First-principles data

Calculations on a slab model of the cubic ZrO2 (111) surface (Fm-3m, free-standing, 5 cation layers) (at +1.5% biaxial strain, bare, held to its symmetry) with r2SCAN+rVV10 (remark: not checked against measurements; keeps its phase only while its symmetry is held; the k-mesh can miss a band edge) yield an average ionization potential of the two surfaces of 7.05 eV, an EA (average of both surfaces) of 3.05 eV and a computed bandgap (counting any surface states) of 3.99 eV. With HSE06 on r2SCAN+rVV10 geometries, we obtain for a substrate-free HfO2 film with a thickness of 6 cation layers, cut parallel to the (001) plane of the polar Pca21 crystal (bulk polarization along c, 1×2 supercell, F⁻ bound to the positive termination and F in place of O on the negative one, 1 of each per 52 Å² cell) (remark: this method missed its lab check; the k-mesh can miss a band edge) an ionisation energy I from bulk Ev at the surface with positive bound charge of 9.11 eV and a bulk-referenced ionization potential of the negatively polarized surface of 9.32 eV. With r2SCAN+rVV10, we obtain for a free-standing Hf0.5Zr0.5O2 slab (parent phase: monoclinic P21/c, orientation: (011), cation layers: 8) (Hf and Zr ordered on alternate planes, bare slab biaxially strained by -1.5%) (remark: not checked against measurements; the k-mesh can miss a band edge) an ionisation energy on the higher-vacuum-level side of 7.10 eV, an IP (surface with the lower vacuum level) of 6.97 eV, an electron affinity Eea of the termination with the higher vacuum energy of 2.81 eV, an electron affinity (EA) on the lower-vacuum-level side of 2.69 eV and a computed bandgap (counting any surface states) of 4.28 eV. Calculations on an unsupported (100) nanosheet of 6 cation layers taken from the θ polymorph of Al2O3 (C2/m) (2×1 slab with NH3 adsorbed on both sides, 2 per 33 Å² on each, indexed to a 11.8 × 2.9 × 5.6 Å cell) with r2SCAN+rVV10 (remark: the same calculation in HSE06 missed its lab check; some molecules are loosely bound and turn easily; sensitive to the arrangement of H; the k-mesh can miss a band edge) yield an IE from the bulk valence band edge (two-face mean) of 4.96 eV. Calculations on a free-standing (0001) film of 10 cation layers cut from α (corundum, R-3c) Ga2O3 (indexed on a 5.0 × 5.0 × 13.4 Å cell, bare) with one-shot HSE06 on r2SCAN+rVV10 orbitals and geometries (remark: not checked against measurements; the k-mesh can miss a band edge) yield an average ionization potential of the two surfaces of 7.95 eV, an EA (average of both surfaces) of 3.33 eV and a computed bandgap (counting any surface states) of 4.61 eV. With one-shot HSE06 on r2SCAN+rVV10 orbitals and geometries, we obtain for a free-standing (-111) film of 6 cation layers cut from monoclinic (P21/c) Hf0.5Zr0.5O2 (Hf and Zr in alternate planes, bare, doped with 2 Gd for Hf and 1 O vacancy per 44 Å² cell, dopants in the outermost cation layer) (remark: not checked against measurements; the k-mesh can miss a band edge; 4f levels left out) an E_vac − E_VBM at the surface closest to the dopants of 6.42 eV, a far-side ionization potential (IP) of 7.59 eV, an EA (surface nearest the dopants) of 1.46 eV, an E_vac − E_CBM at the far surface of 2.63 eV and a computed bandgap (counting any surface states) of 4.95 eV. With r2SCAN+rVV10, we obtain for a cubic GaN (110) slab model (rock salt, Fm-3m, 12 cation layers, no substrate) (uncovered surfaces) (remark: not checked against measurements; it may have no barrier to the lower form; only metastable; the k-mesh can miss a band edge) an average ionization potential of the two surfaces of 5.54 eV, an EA (average of both surfaces) of 4.04 eV and a computed bandgap (counting any surface states) of 1.50 eV.